DFT results

Sr3GeO5 (space group #215) by r2SCAN (remark: signs depend on the cell's orientation) => second-harmonic coefficient (d14) 3.57 pm/V
CaGa2As2O7 (space group #155) by r2SCAN (remark: signs depend on the cell's orientation) => second-harmonic coefficient (d11) 2.40 pm/V
Ga2Te3 (space group #109) by r2SCAN (remark: signs depend on the cell's orientation) => second-harmonic coefficient (d33) 10.4 pm/V, second-harmonic coefficient (d31) -7.62 pm/V
Y2VO4(PO4) (space group #119) by r2SCAN (remark: signs depend on the cell's orientation) => second-harmonic coefficient (d31) 1.14 pm/V
BaGeB2S6 (space group #1) by r2SCAN (remark: signs depend on the cell's orientation) => second-harmonic coefficient (d22) 25.0 pm/V, second-harmonic coefficient (d13) -16.2 pm/V, second-harmonic coefficient (d11) 13.8 pm/V, second-harmonic coefficient (d16) -10.4 pm/V, second-harmonic coefficient (d23) -7.19 pm/V, second-harmonic coefficient (d31) 5.06 pm/V
Tl4SiS4 (space group #9) by r2SCAN (remark: signs depend on the cell's orientation) => second-harmonic coefficient (d11) 17.4 pm/V, second-harmonic coefficient (d32) 11.7 pm/V, second-harmonic coefficient (d31) 5.22 pm/V, second-harmonic coefficient (d33) -3.11 pm/V, second-harmonic coefficient (d13) 1.79 pm/V, second-harmonic coefficient (d12) 0.40 pm/V
Li2GeO3 (space group #36) by r2SCAN (remark: signs depend on the cell's orientation) => second-harmonic coefficient (d33) -0.50 pm/V, second-harmonic coefficient (d31) -0.40 pm/V, second-harmonic coefficient (d32) 0.18 pm/V
GaAlO3 (space group Pna21) by r2SCAN (remark: signs depend on the cell's orientation) => second-harmonic coefficient (d33) -0.67 pm/V, second-harmonic coefficient (d32) 0.31 pm/V, second-harmonic coefficient (d31) -0.09 pm/V
Cu2GaBS4 (space group I-4) by r2SCAN (remark: signs depend on the cell's orientation) => second-harmonic coefficient (d31) -23.4 pm/V, second-harmonic coefficient (d14) -6.75 pm/V
NaB(OH)4 (space group #19) by r2SCAN (remark: signs depend on the cell's orientation) => second-harmonic coefficient (d14) -0.12 pm/V
Cu3PS4 (space group #121) by r2SCAN (remark: signs depend on the cell's orientation) => second-harmonic coefficient (d14) -22.7 pm/V
Zn5TeSe4 (space group #160) by r2SCAN (remark: signs depend on the cell's orientation) => second-harmonic coefficient (d33) 35.6 pm/V, second-harmonic coefficient (d22) -23.6 pm/V, second-harmonic coefficient (d31) -15.2 pm/V
MgIn2Te4 (space group #82) by r2SCAN (remark: signs depend on the cell's orientation) => second-harmonic coefficient (d14) 69.6 pm/V, second-harmonic coefficient (d31) -11.7 pm/V
Sr2InGaO5 (space group #36) by r2SCAN (remark: signs depend on the cell's orientation) => second-harmonic coefficient (d32) -0.75 pm/V, second-harmonic coefficient (d31) -0.48 pm/V, second-harmonic coefficient (d33) 0.31 pm/V
RuSi4P4 (space group #1) by r2SCAN (remark: signs depend on the cell's orientation) => second-harmonic coefficient (d22) -20.3 pm/V, second-harmonic coefficient (d11) -17.2 pm/V, second-harmonic coefficient (d32) -9.24 pm/V, second-harmonic coefficient (d33) -8.04 pm/V, second-harmonic coefficient (d14) -7.49 pm/V, second-harmonic coefficient (d13) 5.14 pm/V
BaSc2O(BO3)2 (space group #155) by r2SCAN (remark: signs depend on the cell's orientation) => second-harmonic coefficient (d11) 2.75 pm/V
WOF4 (space group #79) by r2SCAN (remark: signs depend on the cell's orientation) => second-harmonic coefficient (d33) -6.45 pm/V, second-harmonic coefficient (d31) -1.11 pm/V
Ba3Pb2(BO3)3Br (space group #20) by r2SCAN (remark: signs depend on the cell's orientation) => second-harmonic coefficient (d14) 1.18 pm/V
Ta9NbO25 (space group I-4) by r2SCAN (remark: signs depend on the cell's orientation) => second-harmonic coefficient (d14) -1.23 pm/V, second-harmonic coefficient (d31) -0.12 pm/V
Zn4Se3S (space group #215) by r2SCAN (remark: signs depend on the cell's orientation) => second-harmonic coefficient (d14) -18.7 pm/V
Mg2ZnTeO6 (space group #146) by r2SCAN (remark: signs depend on the cell's orientation) => second-harmonic coefficient (d33) -2.61 pm/V, second-harmonic coefficient (d11) 1.32 pm/V, second-harmonic coefficient (d31) -0.96 pm/V, second-harmonic coefficient (d22) 0.68 pm/V
Ag2B2Se3S (space group #5) by r2SCAN (remark: signs depend on the cell's orientation) => second-harmonic coefficient (d23) 25.5 pm/V, second-harmonic coefficient (d14) 13.5 pm/V, second-harmonic coefficient (d16) -12.2 pm/V, second-harmonic coefficient (d22) 8.95 pm/V
ZnGaAlTe2Se2 (space group #1) by r2SCAN (remark: signs depend on the cell's orientation) => second-harmonic coefficient (d14) -43.5 pm/V, second-harmonic coefficient (d23) -8.10 pm/V, second-harmonic coefficient (d32) 7.86 pm/V, second-harmonic coefficient (d22) -7.34 pm/V, second-harmonic coefficient (d31) -5.67 pm/V, second-harmonic coefficient (d11) -5.59 pm/V
hexagonal SrAl2O4 (space group #173) by r2SCAN (remark: signs depend on the cell's orientation) => second-harmonic coefficient (d33) -0.13 pm/V, second-harmonic coefficient (d31) 0.02 pm/V